Simulation summary

| Formula | Symmetry | Theory | N_3d(EF) of Cr in states/(eV·Cr atom) | N_3d(EF) of Mn in states/(eV·Mn atom) | N_3d(EF) of Fe in states/(eV·Fe atom) |
|---|---|---|---|---|---|
| CrMn₂Fe₅ | No. 139 | r²SCAN | 0.40 | 0.72 | 0.72 |